DFT results

[DFT (r2SCAN)] tetragonal CeCrF6 in I4/m, no. 87: largest atomic moment = 2.39 μB